## gaseous n-Si4H10, name: tetrasilane
binary-encounter-Bethe (BEB) theory on Hartree-Fock orbitals with an ωB97M-V threshold results
remark: not checked against measurements
electron-impact ionization rate constant (Maxwellian EEDF, Te = 2 eV): 4.6e-16 m³/s
electron-impact ionization rate constant (Maxwellian EEDF, Te = 3 eV): 3.9e-15 m³/s
electron-impact ionization rate constant (Maxwellian EEDF, Te = 5 eV): 2.6e-14 m³/s
electron-impact ionization rate constant (Maxwellian EEDF, Te = 10 eV): 1.3e-13 m³/s

## the reaction MoF3* → MoF2* + F* on Mo(321)
RPBE//rev-vdW-DF2 results
remark: this method puts whole depositions too far uphill
reaction energy with each species adsorbed separately: -0.75 eV

## amorphous In-Zn oxide (In:Zn = 1:1), In atom (neighbours O at 2.06, 2.08, 2.15, 2.31 and 2.35 Å; nearest metal Zn at 2.94 Å; 5.23 Å from the defect) at an O vacancy (charge +1; the missing O was bonded to 2 In and 3 Zn; nearest metals Zn at 1.9 Å, In at 2.2 Å, Zn at 2.4 Å, Zn at 2.6 Å and In at 2.6 Å)
HSE06 on r²SCAN geometries results
remark: a learned potential made the glass; it may ionize in a larger cell; this form is never the stable one in HSE06
s-projected atomic spin population (PAW sphere): 0.003 electrons
l = 1 projected spin population in the atom's PAW augmentation sphere: 0.001 electrons
on-site d spin population (PAW sphere): 0.000 electrons

## initially bare RuAl(110), after adsorbing 16.0 Br per nm², removal of one surface atom as AlBr3(g), 1.00 nm² cell
RPBE//r²SCAN+rVV10 results
remark: not checked against measurements; a rebuilt layer, which a real surface needn't reach; an upper bound; r2SCAN+rVV10's magnetism here may be an artefact
removal energy at the easiest site found, with any ligands taken from the surface: -0.35 eV